r2SCAN run on Ag2F5 (space group C2/m) finished: magnetic moment = 0.00 μB per atom
r²SCAN+rVV10 run on francium barium chloride Fr₆BaCl₈ (space group Fm3̄m) finished: field gradient Vzz (Fr) = 9.41 ×10²¹ V/m², field gradient's asymmetry (Fr) = 0.79, field gradient Vzz (Ba) = 0.00 ×10²¹ V/m²
r²SCAN+U run on manganese indium gallium oxide MnIn₂GaO₆ (space group P1) finished: elastic constant (C45) = -2.0 GPa, elastic constant (C46) = 3.0 GPa, elastic constant (C56) = -11.3 GPa
r2SCAN run on YAuIn2 (space group I4/mmm) finished: shear modulus = 32.9 GPa, Young's modulus = 85.9 GPa, Poisson ratio = 0.30, density = 9.31 g/cm³, hydrostatic bulk modulus = 73.4 GPa, universal anisotropy index = 0.48